Relaxed structures from a DFT study of these cases:
- HfCl4 adsorbed on a full inhibitor layer of (dimethylamino)trimethylsilane (bound by SiMe3(NMe2) + H* → SiC3H9* + C2H7N; 2.8 per nm²) on wurtzite CoO(0001) with 5.7 bridging OH per nm² (a model of cobalt's native oxide)
- the reaction O-[C3H9Si]* + HfCl4 → O-HfCl3* + [C3H9Si]Cl at a full inhibitor layer of (dimethylamino)trimethylsilane (bound by SiMe3(NMe2) + H* → SiC3H9* + C2H7N; 2.8 per nm²) on wurtzite CoO(0001) with 5.7 bridging OH per nm² (a model of cobalt's native oxide)
- the reaction O-H* + HfCl4 → O-HfCl3* + HCl at a full inhibitor layer of (dimethylamino)trimethylsilane (bound by SiMe3(NMe2) + H* → SiC3H9* + C2H7N; 2.8 per nm²) on wurtzite CoO(0001) with 5.7 bridging OH per nm² (a model of cobalt's native oxide)
- the reaction HfCl4 → HfCl3* + Cl* at a full inhibitor layer of (dimethylamino)trimethylsilane (bound by SiMe3(NMe2) + H* → SiC3H9* + C2H7N; 2.8 per nm²) on wurtzite CoO(0001) with 5.7 bridging OH per nm² (a model of cobalt's native oxide)
- HfCl4 adsorbed on a full inhibitor layer of (dimethylamino)trimethylsilane (bound by SiMe3(NMe2) + H* → SiC3H9* + C2H7N; 2.8 per nm²), less one molecule per cell, on wurtzite CoO(0001) with 5.7 bridging OH per nm² (a model of cobalt's native oxide)
- the reaction HfCl4 → HfCl3* + Cl* at a full inhibitor layer of (dimethylamino)trimethylsilane (bound by SiMe3(NMe2) + H* → SiC3H9* + C2H7N; 2.8 per nm²), less one molecule per cell, on wurtzite CoO(0001) with 5.7 bridging OH per nm² (a model of cobalt's native oxide)
- the reaction O-H* + HfCl4 → O-HfCl3* + HCl at a full inhibitor layer of (dimethylamino)trimethylsilane (bound by SiMe3(NMe2) + H* → SiC3H9* + C2H7N; 2.8 per nm²), less one molecule per cell, on wurtzite CoO(0001) with 5.7 bridging OH per nm² (a model of cobalt's native oxide)
- the reaction O-[C3H9Si]* + HfCl4 → O-HfCl3* + [C3H9Si]Cl at a full inhibitor layer of (dimethylamino)trimethylsilane (bound by SiMe3(NMe2) + H* → SiC3H9* + C2H7N; 2.8 per nm²), less one molecule per cell, on wurtzite CoO(0001) with 5.7 bridging OH per nm² (a model of cobalt's native oxide)

They can include metastable forms and reference structures, such as a clean host or a free molecule. Learned potentials proposed many of the starting structures, and made any amorphous part.

A slab (C12Cl4Co48H48HfO56Si4), relaxed in r2SCAN+rVV10 with the first 40 atoms held:
173
Lattice="12.7368 0 0 -6.3684 11.0304 0 0 0 30" pbc="T T F"
H 1.754 0.906 6
H 8.122 0.905 6.001
H 0.161 3.662 6
H 6.529 3.664 6.001
H -1.429 6.42 6.001
H 4.937 6.42 6
H -3.023 9.176 6.001
H 3.343 9.177 6.001
O 1.616 0.841 6.953
O 7.983 0.842 6.953
O 4.662 0.851 7.036
O 11.029 0.853 7.035
O 0.023 3.599 6.952
O 3.07 3.609 7.035
O 6.391 3.6 6.953
O 9.437 3.61 7.036
O -1.568 6.356 6.953
O 1.477 6.366 7.035
O 4.799 6.357 6.953
O 7.845 6.368 7.035
O -3.161 9.113 6.953
O -0.115 9.124 7.035
O 3.206 9.114 6.953
O 6.253 9.125 7.036
Co -0.131 1.685 7.573
Co 6.237 1.686 7.574
Co -1.722 4.443 7.574
Co 4.645 4.444 7.575
Co -3.314 7.199 7.574
Co 3.053 7.201 7.575
Co -4.906 9.958 7.574
Co 1.461 9.959 7.574
Co 3.227 1.888 7.74
Co 9.595 1.89 7.74
Co 1.635 4.645 7.739
Co 8.002 4.647 7.74
Co 0.044 7.403 7.741
Co 6.411 7.405 7.74
Co -1.549 10.16 7.74
Co 4.818 10.162 7.739
O -0.052 1.82 9.518
O 6.318 1.82 9.518
O -1.638 4.582 9.514
O 4.732 4.582 9.514
O -3.235 7.334 9.518
O 3.133 7.337 9.518
O -4.822 10.096 9.514
O 1.547 10.096 9.515
O 3.223 1.862 9.701
O 9.591 1.862 9.702
O 1.62 4.619 9.701
O 7.989 4.619 9.702
O 0.039 7.378 9.702
O 6.408 7.378 9.701
O -1.563 10.134 9.703
O 4.804 10.134 9.702
Co 1.568 0.919 10.105
Co 7.938 0.918 10.107
Co -0.027 3.672 10.12
Co 6.342 3.672 10.122
Co -1.615 6.434 10.107
Co 4.754 6.435 10.106
Co -3.211 9.186 10.12
Co 3.157 9.188 10.124
Co 4.789 0.934 10.419
Co 11.156 0.934 10.42
Co 3.197 3.699 10.408
Co 9.565 3.698 10.411
Co 7.973 6.45 10.42
Co 1.605 6.45 10.418
Co 0.013 9.213 10.412
Co 6.379 9.213 10.41
O 7.953 0.849 12.027
O 1.582 0.852 12.025
O -0.032 3.587 12.04
O 6.338 3.585 12.042
O -1.599 6.369 12.027
O 4.767 6.368 12.026
O -3.214 9.099 12.04
O 3.153 9.102 12.045
O 4.77 0.898 12.411
O 11.139 0.897 12.413
O 3.191 3.684 12.382
O 9.559 3.684 12.385
O 1.587 6.415 12.409
O 7.955 6.414 12.411
O 0.006 9.199 12.387
O 6.371 9.197 12.385
Co 0.066 1.806 12.735
Co 6.437 1.803 12.737
Co -1.523 4.597 12.724
Co 4.846 4.596 12.723
Co -3.116 7.319 12.739
Co 3.252 7.32 12.739
Co -4.709 10.107 12.715
Co 1.661 10.109 12.731
Co 3.061 1.769 13.019
Co 9.43 1.768 13.025
Co 1.448 4.522 13.039
Co 7.816 4.52 13.042
Co -0.121 7.284 13.027
Co 6.245 7.281 13.027
Co -1.736 10.034 13.041
Co 4.63 10.035 13.046
O 1.436 2.625 14.058
O 7.804 2.619 14.062
O -1.749 8.136 14.066
O 4.617 8.133 14.067
O -0.215 5.335 14.184
O 6.15 5.333 14.182
O -3.404 10.835 14.176
O 2.964 10.844 14.19
H 1.337 2.511 15.006
H 7.714 2.484 15.008
H -1.835 8.001 15.013
H 4.524 7.997 15.012
H -0.986 2.484 15.235
H 5.412 2.478 15.206
H 3.907 3.393 15.327
H 10.263 3.431 15.285
H -4.125 7.965 15.261
H 2.22 8.002 15.272
H 7.098 8.869 15.32
H 0.723 8.931 15.359
Si -0.537 4.91 15.736
Si 5.832 4.904 15.734
Si -3.745 10.415 15.722
Si 2.654 10.436 15.749
C -1.498 3.293 15.767
C 4.904 3.268 15.769
C -4.651 8.769 15.786
C 1.714 8.808 15.813
H 0.561 0.78 15.909
H 3.791 6.299 16.049
H 6.99 0.816 16.075
H -2.562 6.326 16.081
H 1.823 4.187 16.248
H 8.198 4.219 16.232
H 5.011 9.721 16.255
H -1.396 9.763 16.299
C 1.45 0.614 16.524
C 7.934 0.668 16.607
C 4.725 6.147 16.597
C -1.616 6.173 16.608
H 1.928 1.575 16.735
H 8.439 1.633 16.719
C 1.047 4.788 16.73
C 7.422 4.812 16.721
H -1.106 7.135 16.721
H 5.223 7.112 16.735
C 4.251 10.348 16.726
C -2.18 10.378 16.748
H 11.043 0.322 16.82
H 4.59 0.361 16.845
H 4.764 2.913 16.795
H -1.682 2.958 16.792
H -4.808 8.45 16.822
H 1.562 8.476 16.846
H 1.466 5.787 16.88
H 7.827 5.818 16.86
H 1.088 0.193 17.468
H 7.68 0.323 17.615
H -1.865 5.822 17.614
H 4.454 5.782 17.593
H 0.86 4.36 17.719
H 7.252 4.386 17.715
H 4.082 9.969 17.738
H -2.368 9.999 17.756
Cl 3.215 2.449 19.281
Cl -0.574 2.02 19.411
Cl -4.661 10.042 19.994
Hf 1.457 1.295 20.226
Cl 1.485 1.752 22.476

A slab (C12Cl4Co48H48HfO56Si4), relaxed in r2SCAN+rVV10 with the first 40 atoms held:
173
Lattice="12.7368 0 0 -6.3684 11.0304 0 0 0 30" pbc="T T F"
H 1.754 0.906 6
H 8.122 0.905 6.001
H 0.161 3.662 6
H 6.529 3.664 6.001
H -1.429 6.42 6.001
H 4.937 6.42 6
H -3.023 9.176 6.001
H 3.343 9.177 6.001
O 1.616 0.841 6.953
O 7.983 0.842 6.953
O 4.662 0.851 7.036
O 11.029 0.853 7.035
O 0.023 3.599 6.952
O 3.07 3.609 7.035
O 6.391 3.6 6.953
O 9.437 3.61 7.036
O -1.568 6.356 6.953
O 1.477 6.366 7.035
O 4.799 6.357 6.953
O 7.845 6.368 7.035
O -3.161 9.113 6.953
O -0.115 9.124 7.035
O 3.206 9.114 6.953
O 6.253 9.125 7.036
Co -0.131 1.685 7.573
Co 6.237 1.686 7.574
Co -1.722 4.443 7.574
Co 4.645 4.444 7.575
Co -3.314 7.199 7.574
Co 3.053 7.201 7.575
Co -4.906 9.958 7.574
Co 1.461 9.959 7.574
Co 3.227 1.888 7.74
Co 9.595 1.89 7.74
Co 1.635 4.645 7.739
Co 8.002 4.647 7.74
Co 0.044 7.403 7.741
Co 6.411 7.405 7.74
Co -1.549 10.16 7.74
Co 4.818 10.162 7.739
O -0.055 1.826 9.518
O 6.312 1.824 9.518
O -1.641 4.588 9.514
O 4.726 4.587 9.515
O -3.239 7.341 9.518
O 3.13 7.338 9.519
O -4.826 10.102 9.514
O 1.542 10.099 9.515
O 3.221 1.862 9.702
O 9.588 1.863 9.701
O 1.619 4.619 9.702
O 7.986 4.621 9.702
O 0.037 7.377 9.702
O 6.405 7.379 9.701
O -1.566 10.134 9.703
O 4.803 10.135 9.702
Co 1.564 0.924 10.108
Co 7.933 0.922 10.104
Co -0.031 3.677 10.122
Co 6.337 3.677 10.119
Co -1.619 6.44 10.108
Co 4.751 6.438 10.109
Co -3.217 9.193 10.123
Co 3.154 9.19 10.12
Co 4.785 0.934 10.42
Co 11.154 0.936 10.418
Co 3.194 3.698 10.412
Co 9.562 3.7 10.407
Co 1.603 6.45 10.42
Co 7.97 6.452 10.419
Co 0.008 9.211 10.412
Co 6.378 9.214 10.412
O 1.575 0.865 12.029
O 7.944 0.862 12.024
O -0.038 3.6 12.043
O 6.33 3.597 12.039
O -1.611 6.381 12.029
O 4.766 6.379 12.031
O -3.225 9.115 12.044
O 3.15 9.108 12.04
O 4.767 0.898 12.413
O 11.135 0.901 12.41
O 3.19 3.684 12.386
O 9.557 3.685 12.381
O 1.587 6.415 12.41
O 7.952 6.418 12.41
O 0.001 9.193 12.387
O 6.371 9.2 12.386
Co 0.058 1.819 12.738
Co 6.427 1.817 12.732
Co -1.531 4.608 12.721
Co 4.841 4.606 12.723
Co -3.126 7.335 12.739
Co 3.248 7.33 12.739
Co -4.717 10.123 12.727
Co 1.651 10.115 12.71
Co 3.055 1.771 13.032
Co 9.424 1.773 13.022
Co 1.445 4.527 13.041
Co 7.812 4.527 13.04
Co -0.129 7.28 13.037
Co 6.244 7.288 13.034
Co -1.744 10.04 13.047
Co 4.628 10.04 13.042
O 1.42 2.643 14.062
O 7.793 2.642 14.054
O -1.767 8.158 14.068
O 4.612 8.154 14.07
O 6.15 5.345 14.191
O -0.227 5.366 14.183
O -3.42 10.868 14.189
O 2.955 10.855 14.174
H 1.325 2.521 15.01
H 7.687 2.541 15.002
H -1.869 8.037 15.015
H 4.521 8.029 15.018
H -0.977 2.518 15.223
H 5.338 2.491 15.197
H 3.863 3.459 15.243
H -4.175 8.029 15.248
H 2.231 7.99 15.243
H 10.262 3.446 15.304
H 0.708 8.882 15.31
H 7.064 8.954 15.359
C 4.831 3.3 15.735
Si -0.548 4.945 15.736
Si 5.812 4.905 15.736
Si 2.592 10.44 15.715
Si -3.743 10.46 15.746
C -1.489 3.317 15.77
C -4.677 8.828 15.803
C 1.698 8.786 15.773
H 6.889 0.791 15.854
H 0.586 0.83 16.052
H 3.803 6.341 16.074
H -2.582 6.351 16.064
H 1.813 4.239 16.237
H 8.157 4.137 16.27
H -1.39 9.746 16.272
H 4.918 9.768 16.356
C 7.762 0.631 16.492
C 1.523 0.684 16.597
C -1.643 6.196 16.603
C 4.741 6.171 16.611
H 8.224 1.594 16.726
H 2.021 1.651 16.721
C 7.385 4.748 16.745
C 1.04 4.837 16.725
H 5.262 7.126 16.736
H -1.139 7.16 16.735
C -2.153 10.377 16.734
H 4.638 0.352 16.822
H 10.928 0.394 16.83
H -1.654 2.972 16.796
H 4.63 2.951 16.752
H -4.818 8.485 16.833
H 1.545 8.459 16.808
C 4.139 10.417 16.767
H 7.82 5.74 16.898
H 1.453 5.84 16.864
H 7.376 0.198 17.422
H 1.256 0.333 17.599
H -1.905 5.834 17.603
H 4.476 5.816 17.611
H 7.182 4.323 17.733
H 0.865 4.414 17.719
H -2.33 10.006 17.748
H 3.928 10.082 17.787
Cl 5.698 2.085 19.359
Cl 9.517 2.064 19.422
Cl 1.213 9.829 19.873
Hf 7.589 1.083 20.216
Cl 7.559 1.43 22.487

A slab (C12Cl4Co48H48HfO56Si4), relaxed in r2SCAN+rVV10 with the first 40 atoms held:
173
Lattice="12.7368 0 0 -6.3684 11.0304 0 0 0 30" pbc="T T F"
H 1.754 0.906 6
H 8.122 0.905 6.001
H 0.161 3.662 6
H 6.529 3.664 6.001
H -1.429 6.42 6.001
H 4.937 6.42 6
H -3.023 9.176 6.001
H 3.343 9.177 6.001
O 1.616 0.841 6.953
O 7.983 0.842 6.953
O 4.662 0.851 7.036
O 11.029 0.853 7.035
O 0.023 3.599 6.952
O 3.07 3.609 7.035
O 6.391 3.6 6.953
O 9.437 3.61 7.036
O -1.568 6.356 6.953
O 1.477 6.366 7.035
O 4.799 6.357 6.953
O 7.845 6.368 7.035
O -3.161 9.113 6.953
O -0.115 9.124 7.035
O 3.206 9.114 6.953
O 6.253 9.125 7.036
Co -0.131 1.685 7.573
Co 6.237 1.686 7.574
Co -1.722 4.443 7.574
Co 4.645 4.444 7.575
Co -3.314 7.199 7.574
Co 3.053 7.201 7.575
Co -4.906 9.958 7.574
Co 1.461 9.959 7.574
Co 3.227 1.888 7.74
Co 9.595 1.89 7.74
Co 1.635 4.645 7.739
Co 8.002 4.647 7.74
Co 0.044 7.403 7.741
Co 6.411 7.405 7.74
Co -1.549 10.16 7.74
Co 4.818 10.162 7.739
O -0.054 1.825 9.517
O 6.315 1.826 9.518
O -1.641 4.586 9.515
O 4.728 4.587 9.515
O -3.236 7.339 9.518
O 3.131 7.342 9.518
O -4.825 10.101 9.514
O 1.543 10.102 9.515
O 3.22 1.865 9.702
O 9.589 1.865 9.702
O 1.619 4.621 9.702
O 7.988 4.62 9.703
O 0.036 7.38 9.703
O 6.405 7.379 9.701
O -1.565 10.136 9.703
O 4.802 10.136 9.702
Co 1.565 0.924 10.107
Co 7.934 0.925 10.109
Co -0.031 3.678 10.122
Co 6.338 3.678 10.123
Co -1.617 6.439 10.111
Co 4.75 6.44 10.108
Co -3.214 9.192 10.12
Co 3.153 9.194 10.123
Co 4.787 0.937 10.418
Co 11.154 0.937 10.419
Co 3.194 3.7 10.41
Co 9.563 3.7 10.413
Co 1.602 6.452 10.418
Co 7.971 6.452 10.418
Co 0.01 9.215 10.412
Co 6.377 9.215 10.41
O 1.574 0.861 12.027
O 7.943 0.862 12.029
O -0.038 3.595 12.043
O 6.33 3.595 12.044
O -1.606 6.377 12.032
O 4.757 6.378 12.029
O -3.22 9.106 12.041
O 3.144 9.112 12.044
O 4.763 0.901 12.409
O 11.132 0.9 12.411
O 3.187 3.685 12.386
O 9.555 3.685 12.389
O 1.58 6.417 12.408
O 7.95 6.417 12.408
O 0.003 9.2 12.388
O 6.368 9.198 12.386
Co 0.058 1.813 12.737
Co 6.426 1.813 12.738
Co -1.528 4.604 12.728
Co 4.838 4.605 12.725
Co -3.124 7.327 12.74
Co 3.241 7.331 12.739
Co -4.716 10.115 12.716
Co 1.653 10.121 12.73
Co 3.056 1.772 13.028
Co 9.424 1.771 13.035
Co 1.445 4.526 13.039
Co 7.812 4.526 13.04
Co -0.125 7.288 13.035
Co 6.241 7.285 13.033
Co -1.739 10.039 13.038
Co 4.626 10.04 13.042
O 1.425 2.63 14.06
O 7.79 2.629 14.064
O -1.757 8.145 14.067
O 4.605 8.147 14.063
O -0.222 5.339 14.193
O 6.142 5.349 14.184
O -3.415 10.846 14.178
O 2.951 10.86 14.19
H 1.325 2.521 15.008
H 7.699 2.5 15.012
H -1.844 8.019 15.015
H 4.512 8.022 15.01
H -1.011 2.483 15.217
H 5.376 2.51 15.183
H -4.137 7.975 15.238
H 2.196 8.014 15.24
H 3.872 3.422 15.335
H 10.238 3.432 15.268
H 0.699 8.941 15.346
H 7.083 8.873 15.321
Si -0.564 4.906 15.739
Si 5.807 4.924 15.733
Si -3.763 10.422 15.721
Si 2.632 10.442 15.745
C -1.525 3.289 15.753
C 4.874 3.291 15.763
C -4.661 8.77 15.777
C 1.692 8.813 15.794
H 0.533 0.772 15.906
H -2.588 6.327 16.05
H 3.772 6.335 16.022
H 6.968 0.823 16.068
H 4.989 9.728 16.247
H 1.76 4.111 16.344
H 8.157 4.212 16.27
H -1.419 9.765 16.324
C 1.422 0.61 16.522
C 7.907 0.668 16.607
C -1.656 6.165 16.599
C 4.699 6.179 16.581
H 1.893 1.573 16.736
H 8.414 1.63 16.732
C 7.382 4.822 16.741
H -1.145 7.123 16.732
H 5.204 7.141 16.716
C 4.224 10.343 16.727
H 11.012 0.317 16.836
H 4.569 0.371 16.842
H 4.748 2.921 16.785
H 11.024 2.945 16.775
C 1.001 4.777 16.763
H -4.807 8.44 16.811
H 1.546 8.468 16.824
C -2.204 10.389 16.757
H 1.461 5.766 16.853
H 7.8 5.825 16.872
H 1.062 0.185 17.466
H 7.644 0.314 17.608
H -1.931 5.806 17.595
H 4.416 5.824 17.576
H 7.192 4.413 17.738
H 4.056 9.948 17.733
H 0.774 4.429 17.775
H -2.402 10.027 17.77
Cl 3.219 2.413 19.294
Cl -0.579 2.054 19.388
Cl -4.719 10.039 20.006
Hf 1.431 1.296 20.227
Cl 1.44 1.764 22.475

A slab (C12Co48H48O56Si4), relaxed in r2SCAN+rVV10 with the first 40 atoms held:
168
Lattice="12.7368 0 0 -6.3684 11.0304 0 0 0 25" pbc="T T F"
H 1.754 0.906 6.001
H 8.122 0.905 6.001
H 0.161 3.662 6
H 6.529 3.664 6.001
H -1.429 6.42 6.001
H 4.937 6.42 6.001
H -3.023 9.176 6.001
H 3.343 9.177 6.001
O 1.616 0.841 6.953
O 7.983 0.842 6.953
O 4.662 0.851 7.036
O 11.029 0.853 7.035
O 0.023 3.599 6.952
O 3.07 3.609 7.035
O 6.391 3.6 6.953
O 9.437 3.61 7.036
O -1.568 6.356 6.953
O 1.477 6.366 7.035
O 4.799 6.357 6.953
O 7.845 6.368 7.035
O -3.161 9.113 6.953
O -0.115 9.124 7.035
O 3.206 9.114 6.953
O 6.253 9.125 7.036
Co -0.131 1.685 7.573
Co 6.237 1.686 7.574
Co -1.722 4.443 7.574
Co 4.645 4.444 7.574
Co -3.314 7.199 7.574
Co 3.053 7.201 7.574
Co -4.906 9.958 7.574
Co 1.461 9.959 7.574
Co 3.227 1.888 7.74
Co 9.595 1.89 7.74
Co 1.635 4.645 7.739
Co 8.002 4.647 7.74
Co 0.044 7.403 7.741
Co 6.411 7.405 7.739
Co -1.549 10.16 7.74
Co 4.818 10.162 7.739
O -0.054 1.827 9.517
O 6.315 1.83 9.517
O -1.641 4.589 9.515
O 4.726 4.589 9.515
O -3.238 7.342 9.518
O 3.131 7.345 9.517
O -4.825 10.104 9.514
O 1.541 10.104 9.515
O 3.221 1.867 9.701
O 9.589 1.867 9.701
O 1.619 4.622 9.702
O 7.987 4.623 9.702
O 0.037 7.382 9.702
O 6.405 7.383 9.701
O -1.565 10.137 9.702
O 4.803 10.138 9.702
Co 1.565 0.927 10.107
Co 7.934 0.927 10.106
Co -0.031 3.679 10.121
Co 6.337 3.681 10.123
Co -1.619 6.442 10.107
Co 4.75 6.442 10.106
Co -3.216 9.194 10.121
Co 3.153 9.196 10.123
Co 4.788 0.939 10.417
Co 11.155 0.939 10.418
Co 3.193 3.701 10.412
Co 9.562 3.703 10.411
Co 1.603 6.454 10.417
Co 7.97 6.454 10.418
Co 0.009 9.217 10.413
Co 6.378 9.218 10.411
O 1.577 0.862 12.027
O 7.946 0.861 12.026
O -0.038 3.593 12.043
O 6.331 3.595 12.044
O -1.607 6.377 12.028
O 4.762 6.376 12.026
O -3.223 9.109 12.043
O 3.146 9.11 12.044
O 4.766 0.9 12.405
O 11.132 0.901 12.407
O 3.186 3.684 12.388
O 9.554 3.687 12.387
O 1.582 6.416 12.405
O 7.948 6.417 12.408
O 0.002 9.199 12.389
O 6.37 9.202 12.386
Co 0.059 1.812 12.736
Co 6.427 1.813 12.735
Co -1.53 4.604 12.724
Co 4.837 4.604 12.726
Co -3.125 7.327 12.737
Co 3.243 7.328 12.735
Co -4.715 10.12 12.724
Co 1.653 10.12 12.726
Co 3.059 1.77 13.032
Co 9.425 1.772 13.029
Co 1.443 4.525 13.037
Co 7.812 4.526 13.041
Co -0.125 7.286 13.032
Co 6.241 7.287 13.029
Co -1.742 10.04 13.037
Co 4.628 10.041 13.04
O 1.422 2.627 14.062
O 7.793 2.628 14.061
O -1.762 8.142 14.062
O 4.609 8.144 14.061
O -0.224 5.346 14.183
O 6.141 5.344 14.184
O -3.408 10.862 14.183
O 2.957 10.86 14.184
H 1.333 2.501 15.009
H 7.701 2.501 15.008
H -1.851 8.016 15.01
H 4.517 8.017 15.008
H -0.963 2.499 15.263
H 5.413 2.497 15.268
H 3.912 3.42 15.346
H 10.278 3.43 15.345
H -4.147 8.015 15.263
H 2.229 8.013 15.268
H 0.728 8.936 15.345
H 7.094 8.945 15.345
Si -0.528 4.933 15.741
Si 5.835 4.933 15.742
Si -3.713 10.448 15.741
Si 2.651 10.448 15.742
C -1.47 3.306 15.803
C 4.901 3.301 15.806
C -4.654 8.821 15.804
C 1.716 8.817 15.806
H 0.629 0.829 16.078
H 6.989 0.826 16.065
H -2.555 6.344 16.079
H 3.804 6.341 16.065
H 1.841 4.244 16.209
H 8.197 4.23 16.233
H 5.014 9.746 16.231
H -1.344 9.757 16.211
C 1.573 0.68 16.608
C 7.929 0.676 16.604
C -1.61 6.195 16.609
C 4.744 6.191 16.604
H 2.08 1.644 16.719
H 8.434 1.64 16.721
C 1.071 4.834 16.712
C 7.434 4.845 16.715
H -1.103 7.159 16.719
H 5.249 7.155 16.722
C -2.113 10.35 16.712
C 4.25 10.359 16.715
H 4.664 0.325 16.848
H 11.036 0.334 16.822
H -1.626 2.974 16.835
H 4.745 2.971 16.838
H 7.852 5.85 16.82
H -4.81 8.489 16.835
H 1.56 8.486 16.838
H 1.479 5.839 16.851
H 1.321 0.334 17.615
H 7.668 0.327 17.608
H -1.861 5.849 17.616
H 4.483 5.842 17.607
H 0.914 4.402 17.704
H 7.271 4.449 17.722
H -2.272 9.923 17.706
H 4.088 9.962 17.721

A slab (C12Co48H48O56Si4), relaxed in r2SCAN+rVV10 with the first 40 atoms held:
168
Lattice="12.7368 0 0 -6.3684 11.0304 0 0 0 25" pbc="T T F"
H 1.754 0.906 6.001
H 8.122 0.905 6.001
H 0.161 3.662 6
H 6.529 3.664 6.001
H -1.429 6.42 6.001
H 4.937 6.42 6.001
H -3.023 9.176 6.001
H 3.343 9.177 6.001
O 1.616 0.841 6.953
O 7.983 0.842 6.953
O 4.662 0.851 7.036
O 11.029 0.853 7.035
O 0.023 3.599 6.952
O 3.07 3.609 7.035
O 6.391 3.6 6.953
O 9.437 3.61 7.036
O -1.568 6.356 6.953
O 1.477 6.366 7.035
O 4.799 6.357 6.953
O 7.845 6.368 7.035
O -3.161 9.113 6.953
O -0.115 9.124 7.035
O 3.206 9.114 6.953
O 6.253 9.125 7.036
Co -0.131 1.685 7.573
Co 6.237 1.686 7.574
Co -1.722 4.443 7.574
Co 4.645 4.444 7.574
Co -3.314 7.199 7.574
Co 3.053 7.201 7.574
Co -4.906 9.958 7.574
Co 1.461 9.959 7.574
Co 3.227 1.888 7.74
Co 9.595 1.89 7.74
Co 1.635 4.645 7.739
Co 8.002 4.647 7.74
Co 0.044 7.403 7.741
Co 6.411 7.405 7.739
Co -1.549 10.16 7.74
Co 4.818 10.162 7.739
O -0.044 1.832 9.515
O 6.324 1.833 9.515
O -1.641 4.589 9.514
O 4.727 4.589 9.514
O -3.244 7.344 9.52
O 3.124 7.345 9.52
O -4.826 10.11 9.512
O 1.542 10.111 9.512
O 3.211 1.864 9.701
O 9.58 1.864 9.701
O 1.624 4.628 9.7
O 7.993 4.628 9.701
O 0.031 7.376 9.704
O 6.4 7.377 9.703
O -1.563 10.133 9.703
O 4.806 10.133 9.702
Co 1.563 0.923 10.134
Co 7.931 0.924 10.133
Co -0.026 3.684 10.114
Co 6.343 3.686 10.115
Co -1.627 6.44 10.116
Co 4.742 6.441 10.115
Co -3.221 9.198 10.117
Co 3.148 9.199 10.115
Co 4.789 0.944 10.398
Co 11.158 0.944 10.398
Co 3.195 3.701 10.408
Co 9.563 3.701 10.408
Co 1.598 6.453 10.425
Co 7.967 6.454 10.426
Co 0.018 9.215 10.404
Co 6.387 9.215 10.406
O -0.024 3.609 12.032
O 6.343 3.611 12.034
O -1.639 6.364 12.037
O 4.729 6.365 12.036
O -3.24 9.129 12.039
O 3.128 9.13 12.036
O 1.561 0.841 12.055
O 7.929 0.843 12.054
O 4.775 0.92 12.38
O 11.144 0.918 12.38
O 3.176 3.676 12.381
O 9.546 3.675 12.382
O 1.568 6.416 12.419
O 7.937 6.415 12.42
O 0.019 9.19 12.381
O 6.388 9.189 12.383
Co 0.057 1.835 12.742
Co 6.425 1.837 12.743
Co -1.533 4.58 12.724
Co 4.833 4.581 12.725
Co -3.148 7.349 12.735
Co 3.22 7.35 12.732
Co -4.71 10.116 12.809
Co 1.657 10.117 12.805
Co 3.058 1.776 13.016
Co 9.427 1.776 13.015
Co -0.144 7.284 13.007
Co 6.222 7.284 13.007
Co -1.72 10.044 12.969
Co 4.647 10.042 12.971
Co 1.436 4.522 13.071
Co 7.804 4.523 13.071
O 1.418 2.635 14.071
O 7.785 2.637 14.071
O -1.773 8.146 14.051
O 4.592 8.15 14.051
O -0.256 5.329 14.188
O 6.108 5.333 14.188
O -3.368 10.909 14.172
O 2.998 10.91 14.17
H 1.309 2.566 15.022
H 7.674 2.568 15.022
H -1.9 8.096 15.002
H 4.457 8.099 15
H -3.113 6.163 15.237
H 3.289 4.41 15.308
H 9.661 4.401 15.307
H 3.254 6.173 15.252
H 5.657 0.693 15.373
H 12.016 0.706 15.39
H 5.754 9.987 15.547
H -0.612 9.976 15.56
Si -0.797 5.295 15.735
Si 5.57 5.298 15.737
H -3.859 8.482 15.74
H 2.452 8.498 15.711
C -2.679 5.312 15.773
C 3.688 5.317 15.78
Si -2.988 10.816 15.765
Si 3.375 10.811 15.763
C -1.114 10.872 15.937
C 5.248 10.875 15.939
H -0.607 2.838 16.106
H 5.76 2.84 16.092
H -0.243 7.703 16.233
H 6.085 7.708 16.262
H 3.093 2.19 16.389
H 9.446 2.18 16.4
C -3.693 9.242 16.509
C 2.679 9.227 16.496
C -0.276 3.737 16.633
C 6.091 3.734 16.627
C 2.704 1.231 16.744
H 7.964 1.245 16.698
C 9.057 1.219 16.746
H 1.611 1.259 16.705
C -0.098 6.733 16.714
C 6.272 6.732 16.716
H 0.808 3.688 16.765
H 7.176 3.685 16.757
H -3.052 5.342 16.803
H 3.32 5.339 16.811
H 0.98 6.605 16.841
H 7.357 6.628 16.798
H -4.663 9.435 16.974
H 1.743 9.419 17.026
H -0.817 11.004 16.983
H 5.544 10.99 16.987
H 3.364 8.755 17.207
H -3.044 8.81 17.278
H -0.723 3.709 17.632
H 5.645 3.698 17.626
H -0.542 6.784 17.712
H 5.867 6.752 17.732
H 2.986 1.135 17.797
H 9.33 1.118 17.8
